Sc4ZrRu5 (110) [P4/mmm], 9.0 Å thick film by hybrid DFT (HSE06) -> work function φ 3.95 eV
Zr4InC2S [P-6m2], (11-20) surface, 8.4 Å film by MS-PBEl -> work function φ 2.89 eV
NbNiSi [Pnma], (001) surface, 10.5 Å film by DFT (r2SCAN) -> work function φ 4.13 eV
Rh2Ge (100) [Pnma], 8.1 Å thick film by hybrid DFT (HSE06) -> work function φ 4.55 eV
zirconium monogermanide (ZrGe) [Cmcm], (010) face, 20.1 Å thick film by GAM -> work function φ 3.28 eV
SrIrGe3 (100) [I4mm], 13.3 Å thick film by DFT (LDA) -> work function φ 4.11 eV
AgCuGa4 (101) [P4/mmm], 10.2 Å thick film by DFT (r2SCAN) -> work function φ 4.36 eV
BaMoFeP2 (100) [I-4m2], 3.9 Å thick film by DFT (PBEsol) -> work function φ 4.13 eV
LiNbOsSn (110) [F-43m], 13.4 Å thick film by DFT (LDA) -> work function φ 4.16 eV
La5SiTe4 (001) [I4/m], 12.7 Å thick film by hybrid DFT (HSE06) -> work function φ 2.79 eV
Co2PtNi3Al6, (100) film, about 12 Å thick ({102} on the underlying tetragonal axes), with Cu for the outermost Co by DFT (r2SCAN) (remark: doubtful) -> work function φ 4.71 eV
AgCu4Al2, (100) film, about 8 Å thick (on the ordered crystal's own axes) by optB88-vdW -> work function φ 4.36 eV
Pd4Au4Bi (100) [I4/mmm], 8.7 Å thick film by v2-sregTM -> work function φ 4.72 eV
EuCd2Sb2 [P-3m1], (0001) surface, 22.3 Å film by DFT (r2SCAN) -> work function φ 3.69 eV
Sr2In3Bi2 (110) [C2/m], 4.7 Å thick film by optB88-vdW -> work function φ 2.87 eV
V2Te3, Bi substituting for Te (site 1 of 3) in a sheet, 16.7% Bi by optB88-vdW (remark: doubtful) -> work function φ 4.61 eV
HfNbMnCo (110) [F-43m], 6.5 Å thick film by TASK -> work function φ 3.86 eV
SnGe3 (11-20) [R-3], 10.3 Å thick film by hybrid DFT (HSE06) -> work function φ 4.65 eV
Ba2Mg6In [C2/m], (100) surface, 21.2 Å film by hybrid DFT (HSE06) -> work function φ 2.58 eV
LuPtP [P-6m2], (11-20) surface, 10.1 Å film by BLYP -> work function φ 3.75 eV
Ti3Zn2O (001) [P4132], 6.7 Å thick film by WC -> work function φ 3.13 eV
Zr2ZnC, (001) film, thickness t ≈ 9 Å (ordered-cell indices), Cd substitution at the outermost Zn sites by SG4 -> work function φ 3.84 eV
MgIn3Sn2, (010) film, thickness t ≈ 14 Å (ordered-cell indices), Sb substitution at the outermost Sn sites by DFT (PBEsol) -> work function φ 4.04 eV
Nb2TiSe6, sheet by hybrid DFT (HSE06) -> work function φ 5.15 eV
Pt4Pd3Sb (100) [I4/mmm], 6.0 Å thick film by HSE12s -> work function φ 5.16 eV
Zr2PdH2, (100) film, about 8 Å thick, with Br for the outermost H by DFT (r2SCAN) -> work function φ 3.74 eV
InSbSSe2, neutral indium vacancy in a sheet, 35-atom supercell by DFT (r2SCAN) (remark: doubtful: the cells may differ in a second way, such as a distortion that only some of them made, so their differences needn't come from the stated change) -> work function φ 5.63 eV
Pd2Ge3 [Pnma], (001) surface, 9.5 Å film by optB88-vdW -> work function φ 4.70 eV
Y2Pt6Si (001) [C2/m], 11.7 Å thick film by DFT (PBEsol) -> work function φ 4.80 eV
Sr3Pd2Ge4 (001) [C2/m], 17.5 Å thick film by hybrid DFT (HSE06) -> work function φ 3.38 eV
BaPdIn [C2/m], (010) surface, 4.7 Å film by DFT (PBEsol) -> work function φ 3.17 eV
Au6Ag5Cu (001) [Immm], 18.2 Å thick film by HSE12s -> work function φ 4.49 eV